{"compound": "zinc-blende SiGe", "space_group": "F-43m", "system": "S on Si's site, an ordered alloy, charge +1, spin 1/2, about Td symmetry, nucleus: Si with 4 Ge at 2.39 to 2.41 Å, 2.39 Å from the atom with the most spin, mean of 12 alike", "method": "hybrid DFT (HSE06)", "remark": "the isotropic part lacks core polarization", "principal ²⁹Si hyperfine value (smallest in size) [MHz]": 3.52, "principal ²⁹Si hyperfine value (middle in size) [MHz]": 3.98, "principal ²⁹Si hyperfine value (largest in size) [MHz]": 4.49}
{"compound": "zinc-blende SiC", "system": "Si_C defect, 3C polytype, charge +1, spin 1/2, about Cs symmetry, nucleus: C with 4 Si at 1.85 to 1.91 Å, 3.15 Å from the atom with the most spin, mean of 2 alike", "method": "PBEsol on HSE06 geometries", "isotropic ¹³C hyperfine coupling a [MHz]": 7.32, "axial ¹³C hyperfine coupling b (A∥ = a + 2b) [MHz]": 6.52, "net spin on the atom (in its Voronoi cell) [electrons]": 0.061}
{"compound": "monoclinic Ga2O3", "system": "Fe_Ga-S_O pair, charge +2, spin 5/2, on the O site with 3 Ga at a mean 1.91 Å and the Ga site with 6 O at a mean 2.00 Å, about C1 symmetry, nucleus: Ga with 4 O at 1.84 to 1.86 Å, 3.37 Å from the atom with the most spin", "method": "PBEsol on HSE06 geometries", "remark": "the isotropic part lacks core polarization", "isotropic ⁶⁹Ga hyperfine coupling a [MHz]": 12.0, "axial ⁶⁹Ga hyperfine coupling b (A∥ = a + 2b) [MHz]": 1.00}
{"compound": "In-Ga-Zn oxide (amorphous, 5:1:3 metal atomic ratio)", "system": "In atom (bonded to 6 O at 2.03 to 2.47 Å), no defects, quench #6", "method": "r2SCAN with semicore states", "remark": "such values missed their lab check, which had only other elements; a learned potential made the glass", "quadrupole coupling C_Q of ¹¹⁵In [MHz]": -272}